Simulation summary

Within DFT (PBEsol), the (110) LiTiSi₂O₆ clinopyroxene surface in C2/c (12.6-Å-thick slab) is found to have a magnetic moment of 0.10 μ_B/atom.
the (110) Pt₄Ni₅ surface in C2/m (10.0-Å-thick slab) was studied in DFT (PBEsol), where its magnetic moment equals 0.59 μ_B/atom.
The (100) surface of TaFePt2 in I4/mmm (7.7 Å film) was studied in rev-vdW-DF2, where its magnetic moment equals 0.52 μ_B/atom.
the (110) Ti₅Mn₄Co surface in P4/mmm (8.3-Å-thick slab) was studied in r2SCAN+rVV10 (remark: doubtful), where its magnetic moment equals 0.67 μ_B/atom.